Calculated properties

the aqueous cleavage of the Si-N bond of SiF3-N(CH3)2 (a cluster model of SiCN) by HF with H3O⁺, 3 further explicit waters, etchant at 1 mol/L, its parts already together, associative path / PBE0-D3(BJ)/SMD//B3LYP-D4 (remark: this method missed its lab check) / G(reactant complex) − G(separated reactants) at 25 °C: 25.8 kJ/mol / Gibbs free energy of the first transition state (Si-F bond formation and 2 H transfers) relative to the separated reactants at 25 °C: 39.4 kJ/mol / relative Gibbs energy of intermediate 1 (adduct, 25 °C, separated reactants = 0): -60.0 kJ/mol / ΔG of TS2 vs. separated reactants (Si–O formation, 25 °C): -36.4 kJ/mol / relative free energy at 25 °C of the adduct formed as the second intermediate, with the sum of the isolated reactants set to zero: -56.8 kJ/mol / G(TS3, Si-N breaking + H transfer) − G(separated reactants) at 25 °C: 13.2 kJ/mol
pristine Rh(111), C atom (bonded to H, 2 C and Pt) of intact adsorbed Pt(MeCp)Me3, coverage 1.01 per nm² / RPBE ΔSCF on r²SCAN+rVV10 geometries (remark: not checked against measurements; partly dissociated, with a bond stretched by over 18%) / core-level C 1s binding-energy shift (relative to C bonded to H, 2 C and Pt in gaseous Pt(MeCp)Me3, 1.43, 1.43 and 2.33 Å from its heavy neighbours, after adding the adsorbate-free surface's work function): -1.46 eV
OH/H-terminated Ge(100)-(2×1) (one of each per dimer, all OH on one side of the row), etch step (*Ge)2(*GeH)Ge(OH) + HF(g) + HF(g) → (*Ge)(*GeH)GeF(OH) + *GeH + HF(g) (HF breaking the Ge-Ge back bond, with a second HF as the proton's relay), at the Ge that starts bonded to O at 1.80, Ge at 2.44, Ge at 2.45 and Ge at 2.52 Å, whose 2.44 Å bond breaks, 1.28 nm² cell / r²SCAN+rVV10 / new Ge-F bond length in the product: 1.78 Å / new Ge-H bond length in the product: 1.53 Å
chlorinated α-Al2O3(0001), with 5.1 terminal Cl and 5.1 bridging OH per nm², C atom (in C2H5Zn; bonded to 2 H, C and Zn) of the adsorbed product of the step O-H* + ZnEt2 → O-ZnEt* + C2H6, coverage 0.73 per nm² / HSE06 ΔSCF on r²SCAN+rVV10 geometries (remark: its lab check passed, but had no case like this; the product may have lower forms) / C 1s core-level binding energy (CLBE, from the surface's pre-adsorption vacuum level, aligned to one measured peak): 289.57 eV
near-interfacial silicon vacancy in a SiO2/Si0.5Ge0.5 heterostructure ((001) orientation, Si0.5Ge0.5 strained in plane to match silicon), 7.9 Å into the Si0.5Ge0.5 from interface 1, at a site bonded to 2 Ge + 2 Si, Fermi level at the VBM of Si0.5Ge0.5, against Si / HSE06 (remark: one site in one model; not checked against measurements) / E^f (q = 0): 3.19 eV / E^f (q = -1): 3.44 eV / E^f (q = -2): 3.94 eV
amorphous multicomponent oxide with In, Ga and Zn cations in a mole ratio of 10:1:1, O atom (bonded to 3 In and 1 Zn; 3.50 Å from the defect) at interstitial H (charge -1; as a hydroxyl; nearest metals Ga at 2.5 Å, In at 2.7 Å, In at 2.9 Å, In at 2.9 Å and In at 2.9 Å) / LAK on r²SCAN geometries (remark: such values missed their lab check; a learned potential made the glass; metals trap two of the electrons, and in HSE06 such forms are almost never as stable as charge +1) / C_Q(¹⁷O): 1.86 MHz
4H-silicon carbide in No. 186, Si_{C}-P_{C} associate, 4H polytype, charge +1, Cs symmetry, local vibrational mode: the highest of 3, in a phonon gap / HSE06 at r²SCAN's lattice (remark: its lab check passed, but had no case like this) / harmonic vibrational frequency: 687 cm^-1
Ta2C in P-3m1, K migration by the vacancy mechanism, on Ta's site, paired with a vacancy of Ta / PBEsol on r²SCAN geometries (remark: the same calculation in r2SCAN missed its lab check) / Q at fixed vacancy concentration: 2.07 eV
amorphous multicomponent oxide with In, Ga and Zn cations in a mole ratio of 1:3:6, Zn atom (bonded to 4 O; 2.64 Å from the defect) at interstitial H (charge -1; as a hydroxyl; nearest metals Zn at 2.4 Å, Ga at 2.4 Å, Zn at 2.5 Å, Zn at 2.6 Å and Ga at 2.6 Å) / HSE06 on r²SCAN geometries (remark: such values missed their lab check; a learned potential made the glass; metals trap two of the electrons, and in HSE06 such forms are almost never as stable as charge +1; includes a lasting rearrangement of the glass; the sign means little, as η is near 1) / C_Q (e²qQ/h) of ⁶⁷Zn: -24.0 MHz
diamond cubic silicon in No. 227, O_{i}-Se_{Si} associate, charge +1, spin 1/2, about Cs symmetry, nucleus: Si with 3 Si at 2.33 to 2.35 Å and 1 Se at 2.59 Å, with the most spin, mean of 2 alike / HSE06 (remark: probably depends on the cell's size; the isotropic part lacks core polarization) / ²⁹Si A-tensor principal component of least magnitude: -34.8 MHz / intermediate-magnitude principal value of the ²⁹Si hyperfine tensor: -35.1 MHz / ²⁹Si principal hyperfine coupling constant of largest magnitude: -88.3 MHz
(O2)_i in low-density a-InGaZnO4 (ρ = 5.24 g cm⁻³) / DD-PBE0 (remark: a learned potential made the glass; not checked against measurements; only 4 of 8 sites gave a value; it may sooner change its charge at most sites; a lower hop is often missed; one hop doesn't show how mobile it is; the sites that gave a value needn't be typical) / standard deviation of the lowest single-hop O2 migration barrier over void-adjacent sites in charge state 0: 0.70 eV
bare Ru(0001), band of the umbrella of CH3 bonded to In (2 modes per cell) at the reacting site after the step InMe3 → InMe2* + Me*, 1.0 nm² cell / r²SCAN+rVV10 (remark: such values missed their lab check in r2SCAN+rVV10; the product may have lower forms) / harmonic vibrational frequency (intensity-weighted average): 1127 cm^-1 / harmonic frequency of the deuterated isotopologue (D replacing H): 864 cm^-1
Al7BN8 in No. 8, point defect As_{i}, an ordered alloy / G0W0@r²SCAN + r²SCAN relaxation energies (remark: a lower state may be missing; the host's gap may be too narrow; not converged with the cell's size; not checked against measurements) / trap level E_t − E_v (-1/+1): 3.66 eV / trap level E_t − E_v (-3/-1): 4.55 eV
the Wulff shape of zinc blende (F-43m) ZnO, with water at a chemical potential of -1.5 eV from a free molecule's energy at 0 K, built from the faces (110) / r²SCAN+rVV10 (remark: not checked against measurements) / (110) facet share of the total surface area: 100 %
amorphous Ga-Zn-O with Ga:Zn = 1:2, O atom (bonded to 2 Ga and 1 Zn; 2.57 Å from the defect) at interstitial H (charge -1; as H on metal; nearest metals Zn at 1.7 Å, Zn at 1.7 Å, Zn at 2.6 Å, Ga at 2.7 Å and Zn at 2.7 Å) / r2SCAN (remark: not checked against measurements; a learned potential made the glass; usually not the lowest form at this charge; without the cell's charged background, about 0.2 eV higher per unit of positive charge; with the core hole its sign may differ) / initial-state O 1s core-level binding energy shift relative to the O average in the defect-free film: 0.03 eV / defect-induced initial-state shift in the O 1s binding energy of the same atom: -0.11 eV
adlayer of dmap on Al-terminated NiAl(100), 1.0 nm² cell, dmap: 1-dimethylamino-2-propoxide / rev-vdW-DF2 / work function for an areal density of 4.0 adsorbates per nm²: 2.45 eV / Δq_Bader per adsorbate (mean, negative for electron gain) at 4.0 nm⁻²: -0.99 e